First-principles data

When Fe2LiS4V in P-42m is calculated with a test of r2SCAN+rVV10's magnetic order (no splitting calculated), the mean AM spin splitting at the HSE06 level is 0.000 eV. When O7P2V in Fdd2 is calculated with HSE06 (remark: from a coarse k-mesh), the mean AM spin splitting at the HSE06 level is 0.001 eV. We ran a study of an altermagnet's splitting in HSE06 (with r2SCAN's k-mesh correction) on Mn2SiO4 in I-42d (remark: from a coarse k-mesh) and found that its mean AM spin splitting at the HSE06 level is 0.031 eV. We ran a study of an altermagnet's splitting in HSE06 (with r2SCAN's k-mesh correction) on Co2Ga2S3Se2 in C2 and found that its mean AM spin splitting at the HSE06 level is 0.154 eV. We ran a test of r2SCAN+U+rVV10's magnetic order (no splitting calculated) on chromium(II) chloride in Pnnm and found that its mean AM spin splitting at the HSE06 level is 0.000 eV. We ran a study of an altermagnet's splitting in HSE06 (with r2SCAN+U's k-mesh correction) on BKMn2O4 in C2 (remark: from a coarse k-mesh) and found that its mean AM spin splitting at the HSE06 level is 0.024 eV. When schafarzikite-type CoO4Sb2 is calculated with a study of an altermagnet's splitting in HSE06 (with r2SCAN+U's k-mesh correction) (remark: from a coarse k-mesh), the mean AM spin splitting at the HSE06 level is 0.031 eV. We ran a study of an altermagnet's splitting in HSE06 (with r2SCAN+rVV10's k-mesh correction) on TlCuFe2S4 in Fmm2 (remark: from a coarse k-mesh) and found that its mean AM spin splitting at the HSE06 level is 0.092 eV. When MnOF in Pmn21 is calculated with a test of r2SCAN+U's magnetic order (no splitting calculated), the mean AM spin splitting at the HSE06 level is 0.000 eV. When MnO4RhZn in Imma is calculated with a study of an altermagnet's splitting in HSE06 (with r2SCAN's k-mesh correction), the mean AM spin splitting at the HSE06 level is 0.045 eV. When CrF4Na in P-421m is calculated with a study of an altermagnet's splitting in HSE06 (with r2SCAN's k-mesh correction), the mean AM spin splitting at the HSE06 level is 0.011 eV. We ran a test of r2SCAN+rVV10's magnetic order (no splitting calculated) on Br6CrTi in P-31c and found that its mean AM spin splitting at the HSE06 level is 0.000 eV. When CuFe2NaS4 in Cm is calculated with a study of an altermagnet's splitting in HSE06 (with r2SCAN's k-mesh correction) (remark: from a coarse k-mesh), the mean AM spin splitting at the HSE06 level is 0.100 eV. We ran a study of an altermagnet's splitting in HSE06 (with r2SCAN+U's k-mesh correction) on CoPO4·H2O in C2/c (remark: from a coarse k-mesh) and found that its mean AM spin splitting at the HSE06 level is 0.055 eV. When LiCuFeF6 in P42nm is calculated with a test of r2SCAN+U's magnetic order (no splitting calculated), the mean AM spin splitting at the HSE06 level is 0.000 eV. When AlCa2CoO5 in P1 is calculated with a test of r2SCAN+U's magnetic order (no splitting calculated), the mean AM spin splitting at the HSE06 level is 0.000 eV. We ran a study of an altermagnet's splitting in HSE06 (with r2SCAN+U's k-mesh correction) on F4FeLi in I41md and found that its mean AM spin splitting at the HSE06 level is 0.068 eV. When Ag2Fe2TeSe3 in C2 is calculated with a study of an altermagnet's splitting in HSE06 (with r2SCAN's k-mesh correction) (remark: from a coarse k-mesh), the mean AM spin splitting at the HSE06 level is 0.096 eV. When iron(III) fluoride in C2221 is calculated with a study of an altermagnet's splitting in HSE06 (with r2SCAN+U's k-mesh correction), the mean AM spin splitting at the HSE06 level is 0.034 eV. We ran a test of r2SCAN+rVV10's magnetic order (no splitting calculated) on RuOCl2 in Immm and found that its mean AM spin splitting at the HSE06 level is 0.000 eV. We ran a test of r2SCAN's magnetic order (no splitting calculated) on CrS6Th2V in P21/c and found that its mean AM spin splitting at the HSE06 level is 0.000 eV. When ClCoCuSe in I212121 is calculated with a test of r2SCAN's magnetic order (no splitting calculated), the mean AM spin splitting at the HSE06 level is 0.000 eV. When MnMo2O4 in R-3m is calculated with a test of r2SCAN+U's magnetic order (no splitting calculated), the mean AM spin splitting at the HSE06 level is 0.000 eV. We ran a test of r2SCAN+U's magnetic order (no splitting calculated) on nickel niobate in P42/mnm and found that its mean AM spin splitting at the HSE06 level is 0.000 eV. When CdMnO4Rh in Imma is calculated with a study of an altermagnet's splitting in HSE06 (with r2SCAN's k-mesh correction), the mean AM spin splitting at the HSE06 level is 0.048 eV. We ran a study of an altermagnet's splitting in HSE06 (with r2SCAN's k-mesh correction) on CuMn(OH)2F2 in Cc (remark: from a coarse k-mesh) and found that its mean AM spin splitting at the HSE06 level is 0.075 eV. When Br3FeRb in Pm-3m is calculated with a study of an altermagnet's splitting in HSE06 (with r2SCAN's k-mesh correction) (remark: from a coarse k-mesh), the mean AM spin splitting at the HSE06 level is 0.034 eV. When cesium chromium triiodide in Pbcn is calculated with HSE06, the mean AM spin splitting at the HSE06 level is 0.000 eV. When I6TcV in P42/m is calculated with a study of an altermagnet's splitting in HSE06 (with r2SCAN+rVV10's k-mesh correction), the mean AM spin splitting at the HSE06 level is 0.142 eV. We ran a study of an altermagnet's splitting in HSE06 (with r2SCAN+U's k-mesh correction) on CoGeH2O4 in Fdd2 (remark: from a coarse k-mesh) and found that its mean AM spin splitting at the HSE06 level is 0.059 eV. When Cl6FeMn2 in C2/m is calculated with a test of r2SCAN+U's magnetic order (no splitting calculated), the mean AM spin splitting at the HSE06 level is 0.000 eV. When O6RuSr2Ti in P4/mbm is calculated with a test of r2SCAN's magnetic order (no splitting calculated), the mean AM spin splitting at the HSE06 level is 0.000 eV.